[DFT-r2SCAN] La₂Au₄Ga₃Sb in P4̄m2: near-Fermi-level density of states (DOS, window half-width ≈ 0.4 eV) = 0.457 states/eV per atom
[DFT-HSE06] La₄CuZn in P4/mmm, neutral lanthanum-on-copper antisite defect, 24-atom cell: near-Fermi-level density of states (DOS, window half-width ≈ 0.4 eV) = 0.907 states/eV per atom
[HISS] Co₆Al₅Ge in Cmmm, copper-on-cobalt substitution (14-fold site), 16.7% Cu: near-Fermi-level density of states (DOS, window half-width ≈ 0.4 eV) = 0.198 states/eV per atom, spin polarization near EF = -9.93 %, total spin magnetic moment of the cell = 4.879 μ_B, max. atomic spin moment ms = 1.326 μ_B
[HISS] Mo3SnS7Te in P3m1: near-Fermi-level density of states (DOS, window half-width ≈ 0.4 eV) = 0.052 states/eV per atom
[DFT-r2SCAN] YLu₃Si₄ in Cm: near-Fermi-level density of states (DOS, window half-width ≈ 0.4 eV) = 0.442 states/eV per atom, Voigt–Reuss–Hill shear modulus = 73.16 GPa, isotropic Young's modulus in the Voigt–Reuss–Hill (VRH) scheme = 176.2 GPa, formation energy referenced to the Cmcm phases of YSi and LuSi = 7.663 meV per atom, Poisson's ratio (Hill) = 0.204, polycrystalline longitudinal sound velocity = 5.151 km/s
[DFT-HSE06] Mg2Cu5Ga4 in Fmmm, neutral Cu vacancy (site 3 of 3), 33-atom cell: near-Fermi-level density of states (DOS, window half-width ≈ 0.4 eV) = 0.230 states/eV per atom
[DFT-HSE06] MgYSc₂Cu₄ in R3̄m, iron-on-copper substitution (11-fold site), 1 in 16: near-Fermi-level density of states (DOS, window half-width ≈ 0.4 eV) = 0.498 states/eV per atom
[DFT-HSE06] Au₅Ag₂ in P1̄, neutral silver monovacancy, 28-atom cell: near-Fermi-level density of states (DOS, window half-width ≈ 0.4 eV) = 0.231 states/eV per atom
[DFT-r2SCAN] Fe₃Ge in Pm3̄m, lead-on-germanium substitution, 1 in 8: near-Fermi-level density of states (DOS, window half-width ≈ 0.4 eV) = 0.464 states/eV per atom, spin polarization near EF = -11.69 %, total spin magnetic moment of the cell = 63.1 μ_B, max. atomic spin moment ms = 2.772 μ_B
[DFT-HSE06] PtNi₂Si₃ in R3m, tin-on-silicon substitution (site 1 of 3), 1 in 12: near-Fermi-level density of states (DOS, window half-width ≈ 0.4 eV) = 0.309 states/eV per atom
[DFT-HSE06] Cu₅In in Cmmm, nickel-on-copper substitution (site 1 of 3), 1 in 30: near-Fermi-level density of states (DOS, window half-width ≈ 0.4 eV) = 0.256 states/eV per atom
[DFT-r2SCAN] Ca₃Cu₄Ga₄ in I4̄3m, platinum-on-copper substitution, 1 in 16: near-Fermi-level density of states (DOS, window half-width ≈ 0.4 eV) = 0.427 states/eV per atom
[DFT (LDA)] Ta₃InB₂ in P6₃/mmc, niobium-on-tantalum substitution (3-fold site), 1 in 18: near-Fermi-level density of states (DOS, window half-width ≈ 0.4 eV) = 0.299 states/eV per atom
[HSEsol] Mn4OsGe in Cmmm: near-Fermi-level density of states (DOS, window half-width ≈ 0.4 eV) = 0.527 states/eV per atom, spin polarization near EF = -24.63 %, max. atomic spin moment ms = 3.824 μ_B
[DFT-PBEsol] Ti3MnPd4 in P4/mmm, neutral Ti vacancy (14-fold site), 32-atom cell: near-Fermi-level density of states (DOS, window half-width ≈ 0.4 eV) = 0.782 states/eV per atom, spin polarization near EF = -17.04 %, total spin magnetic moment of the cell = 1.963 μ_B, max. atomic spin moment ms = 0.850 μ_B
[DFT-r2SCAN] Sr3Au9Ag2 in C2/m, Ga substituting for Au (8-fold site), 1 in 18: near-Fermi-level density of states (DOS, window half-width ≈ 0.4 eV) = 0.300 states/eV per atom
[DFT-PBEsol] SnSTe in R3m, gallium-on-tin substitution (3-fold site), 1 in 8: near-Fermi-level density of states (DOS, window half-width ≈ 0.4 eV) = 0.384 states/eV per atom
[optPBE-vdW] TaPd6Bi in P4/mmm: near-Fermi-level density of states (DOS, window half-width ≈ 0.4 eV) = 0.566 states/eV per atom
[N12] Pt₃Ni₄Al₇ in P4/mmm, gallium-on-aluminum substitution (site 4 of 4), 7.14% Ga: near-Fermi-level density of states (DOS, window half-width ≈ 0.4 eV) = 0.381 states/eV per atom
[DFT (LDA)] Zr5Ti5Ge6 in Amm2: near-Fermi-level density of states (DOS, window half-width ≈ 0.4 eV) = 0.662 states/eV per atom
[DFT-HSE06] Ti₅NbCN₅ in P3m1, neutral titanium monovacancy (site 5 of 5), 48-atom cell: near-Fermi-level density of states (DOS, window half-width ≈ 0.4 eV) = 0.268 states/eV per atom
[r²SCAN+rVV10] YCo₂Ge₂ in Cmme, zinc-on-cobalt substitution (5-fold site), 1 in 12: near-Fermi-level density of states (DOS, window half-width ≈ 0.4 eV) = 0.599 states/eV per atom
[DFT-PBEsol] Pd₃AuP₈ in R3̄, sulfur-on-phosphorus substitution (next to 1 P and 3 Pd), 6.25% S: near-Fermi-level density of states (DOS, window half-width ≈ 0.4 eV) = 0.388 states/eV per atom
[HSEsol] CaCuAs in P6̄m2, neutral calcium monovacancy, 24-atom cell: near-Fermi-level density of states (DOS, window half-width ≈ 0.4 eV) = 0.208 states/eV per atom
[TM] Sr₂Ru₂As₂N in C2/m, antimony-on-arsenic substitution, 1 in 8: near-Fermi-level density of states (DOS, window half-width ≈ 0.4 eV) = 0.509 states/eV per atom
[r²SCAN+D3(BJ)-ATM] Zr10Mo10BC14 in P1: near-Fermi-level density of states (DOS, window half-width ≈ 0.4 eV) = 0.433 states/eV per atom
[DFT-HSE06] Au₇Zn in Fm3̄m: near-Fermi-level density of states (DOS, window half-width ≈ 0.4 eV) = 0.258 states/eV per atom
[DFT-HSE06] Hf₂S₃ in R3̄: near-Fermi-level density of states (DOS, window half-width ≈ 0.4 eV) = 0.292 states/eV per atom
[DFT-PBEsol] A15 V₃Sn: near-Fermi-level density of states (DOS, window half-width ≈ 0.4 eV) = 1.377 states/eV per atom
[DFT-HSE06] ordered MoVS₂.₅Te₁.₅ in P3m1, neutral molybdenum monovacancy (next to 6 S), 36-atom cell: near-Fermi-level density of states (DOS, window half-width ≈ 0.4 eV) = 0.242 states/eV per atom, spin polarization near EF = 12.64 %, total spin magnetic moment of the cell = 6.263 μ_B, max. atomic spin moment ms = 1.266 μ_B
[optB88-vdW] MgScPtCu in F-43m: near-Fermi-level density of states (DOS, window half-width ≈ 0.4 eV) = 0.585 states/eV per atom
[optB88-vdW] TiNb₂Sb in P4₂/mmc: near-Fermi-level density of states (DOS, window half-width ≈ 0.4 eV) = 1.112 states/eV per atom